DFT-r2SCAN run on regular C-C bond with added H and OH near the interface of SiO2 on the polar faces of 4H-SiC (model 4), d = 1.1 Å into 4H-SiC, interface 1: SiO2/Si-face 4H-SiC(0001) (remark: one site in one model; a lower structure may be missing; not checked against measurements) finished: passivation reaction energy (negative if exothermic) exchanging atoms with H2 molecules and O2 molecules (Fermi level at mid-gap of 4H-SiC) = -0.34 eV, passivation reaction energy (negative if exothermic) from H2O (Fermi level at mid-gap of 4H-SiC) = 2.14 eV
r2SCAN+rVV10 run on α-cristobalite SiO2(101) with a single-silanol density of 4.9 nm⁻², band of the Si-O stretch of OH bonded to Si (mixed with the motion of the slab's own bonds; 2 modes per cell) at the reacting site after the step O-H* + Si(nPr)Cl3 → O-Si(nPr)Cl2* + HCl, in-plane cell area of 1.6 nm² (remark: such values missed their lab check in r2SCAN+rVV10; the product may have lower forms) finished: harmonic freq. (intensity-weighted avg.) = 977 cm^-1, vibrational wavenumber in the harmonic approximation with hydrogen exchanged for deuterium = 954 cm^-1
RPBE//r2SCAN+rVV10 run on (0001) surface of α-Al2O3, hydroxylated with 15.3 bridging OH per nm², reaction O-AlH2(NMe3)* + H2O → O-AlH(OH)(NMe3)* + H2 (co-reactant's ligand exchange; following O-H* + AlH3(NMe3) → O-AlH2(NMe3)* + H2; the grafted Al is bonded to one O and one OH of the surface), in-plane supercell area of 1.37 nm² (remark: not checked against measurements) finished: adsorption energy E_ads of the reactant (negative = exothermic) = -0.24 eV, E(separated products) − E(separated reactants) = -0.77 eV, E(separated products) − E(separated reactants) at the best site found = -1.00 eV, net energy change for adsorption plus surface reaction, starting from separated reactants and excluding product desorption = -0.75 eV, ΔE for desorption of the volatile product = -0.03 eV
HSE06-D3(BJ) on r2SCAN+rVV10 geometries run on one N atom on free-standing graphene with a divacancy whose 4 rim atoms each carry one H (remark: r2SCAN+rVV10 missed the one such barrier measured; an electronic state is unsure; a trap on the path costs more to leave; assumes that the spin changes freely; partly strain, at r2SCAN+rVV10's lattice constant) finished: penetration barrier through the sheet from the landing site = 1.78 eV
rev-vdW-DF2 run on adsorbed SiHI2 on the Si-terminated (110) surface of Mo3Si at a preadsorbed Si coverage of 11.8 atoms nm⁻², in-plane cell area 1.35 nm² finished: shortest Si-Si bond length at the adsorbate/surface interface = 2.33 Å, d_max(I-Si) within the adsorbate = 2.48 Å, Si–H bond length in the adsorbate = 1.50 Å
DFT-r2SCAN run on SiC [F-43m], Nb on Si's site at the C core of the 90° Shockley partial, Burgers vector 1/6⟨112⟩, line along ⟨110⟩, glide plane (111), core structure: glide set, with the double-period reconstruction, one defect per 12.3 Å of line (remark: this method missed its lab check in Si) finished: defect–dislocation binding energy for q = +1, positive for attraction = 0.98 eV
DFT-r2SCAN run on Zn-substituted SiGe (F-43m, 3.12% Zn occupancy on the Si site, 7.3×10²⁰ cm⁻³), ordered alloy phase, periodic dopants in the neutral charge state, lattice vectors of the r2SCAN-relaxed undoped host (remark: the same calculation in HSE06 missed its lab check) finished: spin-orbit-induced change in the Drude effective mass of the dopant-free host with the same number of holes in rigid bands = 5 %
DFT-HSE06 run on hexagonal La2O3, Sb_La, overall spin moment 0 μB when the defect charge is 0, 1 μB when it is -1 (remark: one charge is never the lowest (negative U)) finished: ε(0/1-) − E_v = 4.57 eV, E_c − ε(0/1-) = 0.67 eV
DD-PBE0 on HSE06 geometries run on wurtzite AlN [P63mc], Fe_Al, charge -1, spin 2, about Cs symmetry, nucleus: Fe with 4 N at 2.02 to 2.08 Å, part of the defect and with the most spin finished: ∫(ρ↑ − ρ↓) dV over the atom's Voronoi cell = 3.611 electrons
DFT-r2SCAN run on W interstitial in a-Si4O5N2, q = +1, mean over supercells (remark: not checked against measurements; a learned potential made the glass; an electronic state is unsure) finished: E_m for migration 10 Å away from the lowest-energy site = 3.48 eV
DFT-HSE06 run on anatase (TiO2), Ge_Ti, overall spin moment 1 μB when the defect charge is +1, 0 μB when it is 0 finished: offset ΔQ of the potential energy curve minima for charge states +1 and 0 = 2.39 amu^½ Å, largest atomic displacement between the +1 and 0 charge states = 0.20 Å
DFT-PBEsol run on Re interface diffusion at the Rh(111) ∥ α-Al2O3(0001) CSL interface (Al-terminated), 3:1 supercell match, relative rotation 30°, with the strain (-2.2% and -2.2%) applied to Al2O3 (remark: the same calculation in r2SCAN missed its lab check; an idealized interface; not relaxed in its magnetic state; the cell's two interfaces act on each other across the thin layer) finished: minimum activation energy over directions, referenced to bulk diffusion = -0.83 eV, minimum Q_gb plus segregation energy, relative to lattice diffusion = -1.09 eV
r2SCAN+rVV10 run on a shorted capacitor of polar (Pca21) HfO2 (001) between W(110) electrodes, 8 cation planes thick, bcc W strained to fit the film, abrupt single-domain model, polarization counted from cubic fluorite, with 1 O added for each outermost cation at its top interface, polarized away from the top interface, planes counted from the interface that the polarization points away from (remark: not checked against measurements) finished: mean QTAIM charge of the cations in cation plane 1 = 2.64 e, mean QTAIM charge of the cations in cation plane 2 = 2.66 e, mean QTAIM charge of the cations in cation plane 3 = 2.65 e, mean QTAIM charge of the cations in cation plane 4 = 2.66 e, mean QTAIM charge of the cations in cation plane 5 = 2.66 e, mean QTAIM charge of the cations in cation plane 6 = 2.66 e
DFT-HSE06 run on interstitial gallium near the interface between amorphous Al2O3 and the underlying amorphous InGaZn4O7, 0.2 Å deep in a-Al2O3 from interface 1, 4 O bonded in charge state +3, 3 O + 2 Zn bonded in charge state +1 (remark: one site in one model; one charge is only metastable; includes a wider rearrangement of the stack; the defect moves or rebonds away from this site; not converged with the cell's size; its depth differs with its charge; this method missed its lab check; includes rebonding) finished: energy of the vertical +2 → +3 charge transition level measured from the valence band edge of amorphous InGaZn4O7 = 0.94 eV, E_relax after vertical transition (+2 → +3) = 2.14 eV, total mass-weighted displacement, +3/+2 = 26.9 amu^½ Å
DFT-r2SCAN run on amorphous ternary oxide containing gallium and zinc in a mole ratio of 2 to 1, O atom (bonded to 3 Ga; 3.26 Å from the defect) at interstitial H (charge -1; as a hydroxyl; nearest metals Ga at 2.4 Å, Ga at 2.6 Å, Ga at 2.8 Å, Ga at 2.9 Å and Ga at 3.1 Å) (remark: such values missed their lab check; a learned potential made the glass; metals trap two of the electrons) finished: nuclear quadrupole coupling constant C_Q of ¹⁷O = 5.03 MHz, asymmetry parameter of the nuclear quadrupole interaction = 0.69
r2SCAN on r2SCAN+rVV10 geometries run on amorphous SiOₓ with x = 1.75 (modelled as Si40O70), reaction Si-Si + HCl → Si-Cl + H-Si of one molecule with one Si-Si bond, at one 2.34 Å bond picked as typical, with the attacked Si bonded to 3 O and 1 Si, and the leaving Si to 3 O and 1 Si at angles of 102°, 115° and 120° to the bond (remark: the same calculation in r2SCAN+rVV10 missed its lab check on reaction energies; the glass is a bond-switching model) finished: reaction energy ΔE referenced to the isolated molecule and the bare glass, negative if favorable = 0.29 eV